r2SCAN+rVV10 predicts that the ligand transfer O* + PCl3 → O-PCl2* + Cl*, which hands Cl to a top Mg atom (originally bonded to 5 O) on clean MgO(100) slab (cell area 1.41 nm²) has a length of the new Cl-Mg bond in the product of 2.37 Å and a length of the new P-O bond in the product of 1.61 Å.